DFT results

- Ba3N (P63/mcm): DFT (LDA) formation energy -0.51 eV/atom
- Li2ZrS3 (lithium zirconium sulfide) (No. 15): DFT-HSE06 calculated smallest direct gap 2.05 eV
- PbO (Pbcm): DFT-r2SCAN electron density-of-states effective mass 1.191 m0, m*_e along the lightest axis 0.326 m0, heaviest principal electron mass 0.584 m0, energy separation to the next conduction band at the CBM 0.01 eV, hole density-of-states effective mass 3.39 m0, minimum eigenvalue of the hole effective-mass tensor 1.155 m0
- FeSnSe2 (iron tin selenide) (No. 59): DFT-r2SCAN volume 26.1 A^3/atom